formula, space group, system, method, remark, result
Al2SeSTe, Cc, -, MS0, doubtful, effective mass of electrons 0.48 m_0
BiRhBr6, -, "neutral Rh vacancy in a sheet, 32-atom cell, from the pure elements", GGA-PBEsol, -, E_form 3.2 eV
BaCa3Sr2Fe2O12, P-4, -, vdW-DF, -, max. atomic spin moment m_s 2.342 Bohr magnetons
RbAu3Se2, P-3m1, -, HSE06, -, formation enthalpy -0.5 eV atom⁻¹
Sc6Al2CN, I4/mmm, "substitutional Ge impurity at the Al site, substituted fraction x = 1/6", HSE06, -, average DOS within approximately ±0.4 eV of the Fermi level 0.311 states/eV per atom
BaPdGe, P213, "(001) surface plane, 13.5 Å slab", HISS, doubtful: it includes the strain energy of another functional's geometry, γ_surf 0.9 J/m^2
Ag2HgGeSSe3, Cm, -, PET-MAD-S 1.6+D3(BJ) (machine-learned potential), -, formation enthalpy -0.3 eV atom⁻¹
Ca6AgGa5, Cmmm, "(010) surface plane, 15.3 Å slab", r²SCAN, "doubtful: the cells may differ in a second way, such as a distortion that only some of them made, so their differences needn't come from the stated change", average DOS within approximately ±0.2 eV of the Fermi level 0.444 states/eV per atom
SrSn2Te3, P-3m1, "(11-20) surface plane, 11.3 Å slab", HISS, -, electron affinity 3.5 eV
Hf5Te8, C2/m, "neutral B interstitial, 26-atom cell", r²SCAN+D3(BJ)-ATM+SOC, -, average DOS within approximately ±0.4 eV of the Fermi level 0.436 states/eV per atom
ZrReS4, C2/m, "2D form, 2-layer slab", rVV10, -, average DOS within approximately ±0.2 eV of the Fermi level 0.393 states/eV per atom
AgSnF6, P-1, "neutral Sn monovacancy, 32-atom supercell", r²SCAN, -, average outward movement of the atoms coordinating the defect site 0.384 angstrom; maximum atomic displacement in the host lattice 0.683 angstrom
Hg2Zn4STe5, Cm, -, HSE06, -, theoretical width of the largest electronic gap close to E_F 1.078 eV; theoretical occupied-unoccupied gap 1.078 eV
PrZn3P3, P63/mmc, "substitutional Ga impurity at the Zn site (3-fold site), substituted fraction x = 1/18", HSE06, "doubtful: the cells may be in different spin or electronic states, so their differences needn't come from the stated change", average DOS within approximately ±0.4 eV of the Fermi level 0.105 states/eV per atom; spin polarisation of the electronic states near the Fermi level 26.42 %; net spin magnetisation per cell 12.71 Bohr magnetons; max. atomic spin moment m_s 2.001 Bohr magnetons
Rb2ReCl6, Fm-3m, "(111) surface plane, 23.0 Å slab", HSE06, not the ground state, net magnetization 0.3 Bohr magnetons per atom
HfNi2Si2, I4/mmm, "Au substituting for Hf, 1 in 5", GGA-PBEsol, -, substitutional energy 3.9 eV
zinc-blende AlAs, -, "substitutional Cu impurity at the Al site, substituted fraction x = 1/16", r²SCAN, -, substitutional energy 2.8 eV
KCdN3O6, R3, "neutral N monovacancy, relative to the pure elements, supercell of 33 atoms", HSE06, -, E_form 1.2 eV
Tm, -, "(001)-oriented slab, t ≈ 8 Å, outermost Tm atoms replaced with La", PBEsol+SOC, -, work function 3.0 eV
sulphotsumoite (Bi3Te2S), -, "substitutional Pt impurity at the Bi site (next to 3 S), substituted fraction x = 1/18", OFR2, doubtful: it includes the strain energy of another functional's geometry, substitutional energy 1.4 eV
SrPt2Si, P3212, -, HISS, -, average DOS within approximately ±0.4 eV of the Fermi level 0.290 states/eV per atom
NiBi2F8, -, "neutral F vacancy (next to 1 Ni) in a sheet, 33-atom cell", BEEF-vdW, -, net spin magnetisation per cell 5 Bohr magnetons; max. atomic spin moment m_s 1.646 Bohr magnetons
MgCd5S4Te2, Cm, "substitutional Au impurity at the Cd site (site 3 of 5), substituted fraction x = 1/15", HSE06, doubtful, substitutional energy 2.1 eV
In3AlGa3P2As5, Cm, -, r²SCAN+D3(BJ)-ATM, -, cell volume per atom 24 A^3/atom
NbCu2, P6/mmm, -, PET-OMAD-S (machine-learned potential), -, formation enthalpy 0.0 eV atom⁻¹
SnGeTe3, P-31m, "neutral Te antisite on the Sn site, relative to the pure elements, supercell of 30 atoms", MS-PBEl, doubtful: it includes the strain energy of another functional's geometry, E_form 0.8 eV
HfZr5C3O2, Cm, -, MACE-MPA-0 (machine-learned potential), -, formation enthalpy -1.5 eV atom⁻¹
ordered Hf0.25Zr0.75Bi, Pmmn, "substitutional Sc impurity at the Hf site, substituted fraction x = 1/4", BEEF-vdW, doubtful: it includes the strain energy of another functional's geometry, substitutional energy -0.6 eV
InBiO2, R-3m, -, HSEsol, doubtful, average DOS within approximately ±0.4 eV of the Fermi level 0.173 states/eV per atom
NaLiCaMgBr6, R3, -, evGW0@r²SCAN, -, theoretical band gap E_g 7.1 eV
Mg3BN3, P4/mmm, "(110) surface, 8.7 Å film", HSE06, -, theoretical minimum direct band gap 2.009 eV
beta′-TiNi2Al, -, "(110) surface plane, 4.1 Å slab", GGA-PBEsol, -, γ_surf 2.1 J/m^2